r²SCAN+D3(BJ)-ATM+SOC predicts that a (101) slab of PdAuAl4 (P4/mmm, No. 123) (3.4 Å thick layer) (remark: doubtful) has a work function Φ of 4.3 eV. HSE06 hybrid DFT gives a N atom occupying a S lattice site in a sheet of HfSn2S2Se4 (1/6 substitution) (remark: doubtful: the k-mesh, or the interpolation on it, may be too coarse) a work function Φ of 6.2 eV. HSE06 hybrid DFT gives the (110) surface of Pt2Ni3Al5 (P4/mmm) (4.2 Å film) a work function Φ of 4.9 eV. r2SCAN meta-GGA predicts that a (110) slab of MnCo4Ga5 (P4/mmm, No. 123) (4.0 Å thick layer) has a work function Φ of 4.5 eV. HSE06 hybrid DFT predicts that a (110) slab of HfFeRhAl (F-43m, No. 216) (6.5 Å thick layer) (remark: doubtful) has a work function Φ of 4.4 eV. AM05 predicts that a (110) slab of Ta5RhPt4 (P4/mmm, No. 123) (7.9 Å thick layer) has a work function Φ of 4.2 eV. HSE06 hybrid DFT predicts that a (100) slab of NbPd (C2/m, No. 12) (13.6 Å thick layer) has a work function Φ of 4.2 eV. DFT-LDA gives the (100) surface of HfZrN2 (Pmmn) (14.1 Å film) a work function Φ of 4.0 eV. r²SCAN+SOC gives a (100) slab of CaIrSn3 (I4mm, No. 107) (7.1 Å thick layer) (remark: doubtful: the cells may differ in a second way, such as a distortion that only some of them made, so their differences needn't come from the stated change) a work function Φ of 4.2 eV. DFT (PBEsol) gives a (100) slab of CoSe2 (C2/m, No. 12) (8.8 Å thick layer) a work function Φ of 5.1 eV. DFT (PBEsol) predicts that a (100) slab of LaTiPt2Zn (I-4m2, No. 119) (4.0 Å thick layer) has a work function Φ of 3.8 eV. HSE06 hybrid DFT predicts that a (100) slab of ZrCuGeAs (P4/nmm, No. 129) (9.2 Å thick layer) has a work function Φ of 4.5 eV.